Calculated properties

crystal  symmetry  system  method  remark  result
zirconium nitride  No. 225  randomly located nitrogen vacancy defects (V_N), c = 2.9/100 per lattice site, or 6% relative to N sites only, static ions, directional average  PBEsol + Kubo-Greenwood  not checked against measurements  electrical resistivity in the T → 0 limit 31.9 μΩ-cm; residual resistivity per unit defect concentration 11 μΩ cm per % of sites
amorphous form of InGaZnO4  -  O atom (bonded to 2 In and 1 Ga; 3.09 Å from the defect) at an O vacancy (charge 0; the missing O was bonded to 2 In and 1 Ga; nearest metals In at 1.4 Å, Ga at 1.7 Å, In at 2.2 Å, Ga at 3.7 Å and Ga at 3.7 Å)  r²SCAN  such values missed their lab check; a learned potential made the glass  ¹⁷O quadrupole coupling constant (C_Q) 5.17 MHz; quadrupole asymmetry parameter η 0.38